Computed values

crystal & space group & system & functional & electron band mass [m0] \\
\hline
SnSi2O6 & C2 & at 6 GPa & WC & 0.47 \\
GaBN$_2$ & P-6m2 & - & vdW-DF-cx & 0.78 \\
InGa3Se3S & P3m1 & - & r2SCAN+D3(BJ) & 0.18 \\
HfZrTi$_2$O$_8$ & C2/m & - & r2SCAN+D3(BJ) & 1.27 \\
In2SiF6 & Fm-3m & - & DFT-PBEsol & 0.51 \\
LaScO$_3$ & R-3c & 2 GPa & DFT-PBEsol & 1.04 \\
Ba$_3$Y$_2$O$_5$F$_2$ & I4/mmm & - & DFT-PBEsol & 0.44 \\
PbS$_2$O$_5$ & P2$_1$/c & - & DFT-PBE & 1.89 \\